When Ir is calculated with r2SCAN, the density of states N(E) averaged over approximately EF ± 0.4 eV is 0.857 states/eV per atom. When a neutral missing molybdenum atom (V_Mo) (site 3 of 5) in Mo12PtGe3 (#47) (32-atom cell) is calculated with HISS, the density of states N(E) averaged over approximately EF ± 0.4 eV is 0.481 states/eV per atom. When a neutral Bi-on-La antisite (next to 2 Bi, 8 La and 2 Sn) in La6SnBi (P4/mmm) (32-atom cell) is calculated with PBEsol, the density of states N(E) averaged over approximately EF ± 0.4 eV is 1.161 states/eV per atom. We ran HSE12s on silicon-site aluminum (Al_Si) in TaCoSi (#62) (1 in 8) and found that its density of states N(E) averaged over approximately EF ± 0.4 eV is 0.242 states/eV per atom. We ran LDA on a neutral vanadium antisite on the tungsten site (site 2 of 2) in V2W3N5 (#187) (40-atom cell) and found that its density of states N(E) averaged over approximately EF ± 0.4 eV is 0.422 states/eV per atom. We ran r2SCAN on a neutral missing calcium atom (V_Ca) (14-fold site) in Ca3Au4Sn (#166) (32-atom cell) and found that its density of states N(E) averaged over approximately EF ± 0.4 eV is 0.339 states/eV per atom. We ran BEEF-vdW on aluminum-site gold (Au_Al) (site 1 of 2) in D022 TiAl3 (1 in 27) and found that its density of states N(E) averaged over approximately EF ± 0.4 eV is 0.539 states/eV per atom. We ran AM05 on Pb substituting for Si in Hf5Si3 (P63/mcm) (1 in 12) and found that its density of states N(E) averaged over approximately EF ± 0.4 eV is 0.505 states/eV per atom. When As substituting for Si (next to 2 Ir, 2 Ni, 2 Pt and 2 Si) in IrPtNi2Si4 (Pm) (12.5% As) is calculated with LDA, the density of states N(E) averaged over approximately EF ± 0.4 eV is 0.307 states/eV per atom. We ran r2SCAN+SOC on germanium-site tin (Sn_Ge) in Ni2Ge (#194) (1 in 12) and found that its density of states N(E) averaged over approximately EF ± 0.4 eV is 0.559 states/eV per atom. When Sc6Se5S (#12) is calculated with r2SCAN+D3(BJ), the density of states N(E) averaged over approximately EF ± 0.4 eV is 0.325 states/eV per atom. When Ca3Mg4 (#176) is calculated with rMS-RPBEl, the density of states N(E) averaged over approximately EF ± 0.4 eV is 0.750 states/eV per atom. We ran r2SCAN on a neutral missing aluminum atom (V_Al) (next to 2 Al, 2 As and 4 P) in Al2PAs (#12) (32-atom cell) (remark: doubtful) and found that its density of states N(E) averaged over approximately EF ± 0.4 eV is 0.314 states/eV per atom. We ran r2SCAN on germanium-site antimony (Sb_Ge) in GeSi6C (#38) (1 in 4) and found that its density of states N(E) averaged over approximately EF ± 0.4 eV is 0.112 states/eV per atom. When a neutral missing yttrium atom (V_Y) in LaYOs4 (#216) (48-atom cell) is calculated with HSEsol, the density of states N(E) averaged over approximately EF ± 0.4 eV is 0.839 states/eV per atom. When IrRuRh3Pt2 (Cm) is calculated with HSE06, the density of states N(E) averaged over approximately EF ± 0.4 eV is 0.883 states/eV per atom and the energy relative to the composition-weighted average of Ru2Rh3Pt2 and Ir2Rh3Pt2 in their C2/m forms is -5.936 meV per atom.